First-principles data

SnGeSi₄ (C222₁) was studied in GFN1-xTB (tight binding), where its energy of mixing ΔE_mix (reference states: GeSi₂ and SnSi₂, both in space group I-4m2) equals -96.18 meV/atom.